Computed values

Crystal, Symmetry, Case, Functional, Remark, Result
In₂Al₄N₃As₃, "P3m1, No. 156", -, PBEsol, without LO-TO splitting, highest optical phonon frequency at Γ 697 cm⁻¹
Ag₂HgSnS₄ (silver mercury tin sulfide), "I4̄2m, No. 121", uniaxial strain ε = -0.5% along [001], MACE-MPA-0 (machine-learned potential), -, wavenumber of the lowest-lying optical phonon at the Brillouin zone centre (negative if imaginary) 31.33 cm⁻¹